First-principles data

| Compound | Symmetry | Method | Result |
|---|---|---|---|
| strontium indium neptunium fluoride (SrIn<sub>2</sub>NpF<sub>8</sub>) | Pmmm, no. 47 | r²SCAN | N<sub>v</sub> at 300 K 1.9e+19 cm^-3; separation of the two highest valence bands in the VBM spin channel 0.41 eV; absolute energy difference between the majority- and minority-spin VBMs 0.16 eV |
| cesium mercury plutonium sulfide (CsHgPuS<sub>3</sub>) | Cmcm, no. 63 | r²SCAN+rVV10 | N<sub>v</sub> at 300 K 9e+19 cm^-3; separation of the two highest valence bands in the VBM spin channel 0.00 eV; absolute energy difference between the majority- and minority-spin VBMs 1.64 eV |
| V(PO4)(OH) | P-1 | r²SCAN+U | N<sub>v</sub> at 300 K 1.5e+20 cm^-3; separation of the two highest valence bands in the VBM spin channel 0.27 eV; absolute energy difference between the majority- and minority-spin VBMs 1.00 eV |
| cesium sodium zirconium chloride (Cs<sub>2</sub>NaZrCl<sub>6</sub>) | Fm-3m, no. 225 | r²SCAN+rVV10 | N<sub>v</sub> at 300 K 6.8e+20 cm^-3 |